1. single Fe atom adsorbed on Si(111) with a monolayer of H (one atop each top-layer Si atom), surface reaction allowed: HSE06+D3(BJ)//r2SCAN+rVV10 (remark: the same calculation in r2SCAN+rVV10 missed its lab check; it reacts with the surface, and a lower structure may well be missing) adatom binding energy E_b, free-atom reference (positive = bound) 1.41 eV
2. one Rh adatom on F/TiN(111) (θ_F = 1 ML, F on the sites of the next N layer), surface reaction allowed: RPBE (remark: the same calculation in r2SCAN+rVV10 missed its lab check; it reacts with the surface, and a lower structure may well be missing; an idealized termination) adatom binding energy E_b, free-atom reference (positive = bound) 1.59 eV